Simulation summary

crystal, space group, case, method, remark, result
tetragonal Al₂GeS, I4̄2d, -, r²SCAN, -, volume per atom 21.8 A^3/atom
InAlPAs, Pmm2, "neutral As-on-Al antisite (next to 4 As), 32-atom cell, from the pure elements", SevenNet-l3i5 (machine-learned potential), -, defect formation enthalpy ΔHf 1.46 eV
Fe6AlGe, P4/mmm, "As substituting for Ge, 1 in 4", BEEF-vdW, -, N(E) within ~0.4 eV of EF 0.687 states/eV per atom; spin polarization near the Fermi level -46.78 %; total spin magnetic moment of the cell 54.03 Bohr magnetons; max. atomic spin moment ms 2.334 Bohr magnetons
tetragonal HfVAu₄(110) slab, P4/mmm, film 9.8 angstroms in thickness, r²SCAN, doubtful, vacuum work function 4.56 eV
La3SeO3, R-3, "neutral La interstitial, 28-atom cell, from the pure elements", r²SCAN, -, defect formation enthalpy ΔHf 3.98 eV
BeAg2SiSe4, I-4, -, PET-OMat-S (machine-learned potential), -, Hill-averaged shear modulus GH 19.93 GPa; modulus of elasticity (Hill average) 53.44 GPa; elastic stiffness coefficient c11 80.69 GPa; elastic stiffness coefficient c12 48.41 GPa; elastic stiffness coefficient c13 45.83 GPa; elastic stiffness coefficient c33 66.00 GPa
monoclinic BiSbIn₆S₁₂, Pm, -, r²SCAN, -, average distance from Bi to its 7 nearest neighbors 2.911 Å; average distance from Sb to its 7 nearest neighbors 2.888 Å
monoclinic SrAlVO₅, C2/c, -, HSE06, -, a-axis length 6.808 Å; length of lattice vector b 9.041 Å; unit cell dimension c 6.854 Å
Pb7SnS8, P4/mmm, "P substituting for S (site 3 of 4), 1 in 16", r²SCAN, -, a-axis length 5.928 Å; unit cell dimension c 11.92 Å; average distance from the impurity site to the 6 nearest atoms 2.910 Å; volumetric strain based on volume per atom -0.894 %
rhombohedral TiVSnS₆, R3, "atomically thin sheet, number of layers: 1", LDA, doubtful, vacuum work function 6.06 eV
tetragonal Ca₂Pt₃AuGe₄, P4̄m2, "neutral interstitial Au (Auᵢ), 30-atom supercell, referenced to the pure elements", HSE06, doubtful: it includes the strain energy of another functional's geometry, defect formation enthalpy ΔHf 1.76 eV
orthorhombic CuBiS₂(010) slab, Fdd2, film 9.7 angstroms in thickness, optB88-vdW, "doubtful: the cells may differ in a second way, such as a distortion that only some of them made, so their differences needn't come from the stated change", CBM depth below vacuum 3.93 eV
trigonal ordered Ta₁.₇₅Nb₀.₂₅N, P3m1, "neutral interstitial Ta (Taᵢ), 48-atom supercell, referenced to the pure elements", r²SCAN, -, defect formation enthalpy ΔHf 9.20 eV
monoclinic SrPSe₃, P2₁/c, -, HSE06, -, calculated Eg 3.10 eV
W2RuCuAl4, Pmm2, "neutral Cu-on-W antisite (14-fold site), 32-atom cell, from the pure elements", LDA, doubtful: it includes the strain energy of another functional's geometry, defect formation enthalpy ΔHf -0.21 eV
hexagonal YRuP, P6̄2m, "neutral P vacancy (V_P) (next to 3 Ru and 6 Y), 27 atoms per supercell", HSE06, -, N(E) within ~0.4 eV of EF 0.340 states/eV per atom